According to HISS, As on Si's site next to P on C's site in 4H-SiC (space group P63mc) (on the hexagonal site of C and the quasi-cubic site of Si, net spin 1 μB at charge +1 and 0 μB at charge 0) (remark: one charge is never the lowest (negative U); the same atoms are lower as another defect; such values missed their lab check) has a spectral width of the emission at T = 0 K (h⁺ capture, initial q = 0) of 0.44 eV.
According to HSE06, the complex formed by Si incorporated on the Hf sublattice and an O-site vacancy in monoclinic HfO2 (O site in a shell of 3 Hf, mean radius 2.08 Å, charge states +2 and +1 with net moments of 0 μB and 1 μB respectively) (remark: one charge is never the lowest (negative U); the host also self-traps holes; such values missed their lab check) has a spectral width of the emission at T = 0 K (h⁺ capture, initial q = +1) of 0.50 eV.
According to HSE06, the complex formed by Be incorporated on the Ga sublattice and a N-site vacancy in α-GaN (net magnetization 1 μB (q = +1), 0 μB (q = 0)) (remark: one charge is never the lowest (negative U); such values missed their lab check) has a full width at half maximum of the emission band at 0 K for electron capture at charge +1 of 0.42 eV.
According to DD-r2SCAN, the complex formed by B incorporated on the Al sublattice and an interstitial H atom in wurtzite AlN (space group P63mc) (net magnetization 0 μB (q = +1), 1 μB (q = 0)) (remark: one charge is never the lowest (negative U); such values missed their lab check) has a full width at half maximum of the emission band at 0 K for electron capture at charge +1 of 0.51 eV and a spectral width of the emission at T = 0 K (h⁺ capture, initial q = 0) of 0.84 eV.
According to HISS, the complex formed by a substitutional C atom and a substitutional C atom in diamond cubic Si (space group Fd-3m) (net magnetization 0 μB (q = 0), 1 μB (q = -1)) (remark: the spin is unsure; may be a broken-symmetry spin state; the pair isn't bound at some charges; such values missed their lab check) has a full width at half maximum of the emission band at 0 K for electron capture at charge 0 of 0.16 eV and a spectral width of the emission at T = 0 K (h⁺ capture, initial q = -1) of 0.18 eV.
At the HSE06 level, Pd on C's site in C (space group Fd-3m) (net spin 0 μB at charge +2 and 1 μB at charge +1) (remark: such values missed their lab check) shows a full width at half maximum of the emission band at 0 K for electron capture at charge +2 of 0.23 eV and a spectral width of the emission at T = 0 K (h⁺ capture, initial q = +1) of 0.22 eV.
According to r2SCAN, C incorporated on the O sublattice in ordered Hf0.5Zr0.5O2 (space group Pc) (O position, neighbour shell 2 Hf + 2 Zr averaging 2.19 Å, spin moment 1 μB at q = +5, 0 μB at q = +4) (remark: it has rearranged away from the named sites; one charge is never the lowest (negative U); an unsure charge correction; a lower structure may be missing; such values missed their lab check) has a full width at half maximum of the emission band at 0 K for electron capture at charge +5 of 0.61 eV.
At the HISS level, Pd on Zr's site in monoclinic ZrO2 (space group P21/c) (net spin 0 μB at charge 0 and 1 μB at charge -1) (remark: such values missed their lab check) shows a full width at half maximum of the emission band at 0 K for electron capture at charge 0 of 0.67 eV.